C14 Be2W, H_i⁰ defect, 36 atoms per supercell by r2SCAN → density of states within about 0.4 eV of the Fermi energy 0.191 states/eV per atom
Zr3Pt5 intermetallic (P4/mmm, #123), Sc_Zr defect (14-fold site), 1 in every 12 substituted by r2SCAN+rVV10 → density of states within about 0.4 eV of the Fermi energy 0.435 states/eV per atom
NiAs-type NbS (10-10) surface, t_film = 14.1 Å by r2SCAN+D3(BJ)-ATM → work function 4.15 eV
yttrium platinum selenide Y5PtSe4 (I4/mmm, #139), (100) facet, t_film = 4.0 Å by PBEsol → density of states within about 0.2 eV of the Fermi energy 1.349 states/eV per atom
cadmium platinum silicide Cd2Pt3Si (R-3m, #166) by PBEsol → average volume per atom 16.4 Å³/atom
hcp Fe (P6_3/mmc, #194), Mo_Fe defect, 1 in every 36 substituted by LDA (remark: doubtful) → density of states within about 0.4 eV of the Fermi energy 1.869 states/eV per atom, degree of spin polarisation around E_F -11.88 %, net magnetic moment of the simulation cell (spin only) 78.04 Bohr magnetons, highest spin moment of any atom 2.377 Bohr magnetons
Nb2Mn3Rh (P63/mmc), Cu substituting for Rh, 1 in 6 by HSE12s (remark: doubtful: it relaxed to a cell whose proportions differ from the given one's by over 8%) → density of states within about 0.4 eV of the Fermi energy 0.568 states/eV per atom
gallium aluminum phosphide Ga7AlP8 (Cm, #8), Vac_P⁰ defect (site 1 of 8), 32-atom host supercell, chemical potentials taken from the elemental phases by r2SCAN → ΔE_f 2.95 eV
NbBr2I2 (Immm), Te substituting for I (site 1 of 2), 1 in 16 by rVV10 → calculated maximum gap around the Fermi energy 0.397 eV, calculated gap between the highest occupied and lowest unoccupied levels 0.397 eV
spinel CdAl2O4 by HSE06 → calculated band gap 4.50 eV
indium aluminum arsenide InAl2As3 (Cc, #9), Pb_In defect, 1 in every 8 substituted by HSE06 (remark: doubtful: it includes the strain energy of another functional's geometry) → substitution energy 1.71 eV
nickel copper tin antimonide Ni2Cu4Sn7Sb (Pm, #6) by PET-OMat-S (machine-learned potential) (remark: doubtful: the cell and its end members may not have kept one structure) → excess enthalpy over a mechanical mixture of R-3m NiCu2Sn4 and R-3m NiCu2Sb4 0.871 meV/atom
Ba2GeNAs (010) surface (P2_1/m, #11), t_film = 8.4 Å by r2SCAN → electron affinity χ 2.42 eV
zinc tin fluoride ZnSnF6 (R-3, #148), (10-10) facet, t_film = 6.0 Å by BEEF-vdW (remark: doubtful: it includes the strain energy of another functional's geometry) → surface formation energy 0.57 J m⁻²
NaNpCO5 (100) surface (Pmn2_1, #31), t_film = 12.2 Å by HSEsol → electron affinity χ 2.98 eV
Pt2Pd5 intermetallic (C2/m, #12), (001) facet, t_film = 12.2 Å by HSE06 → calculated band gap 0.00 eV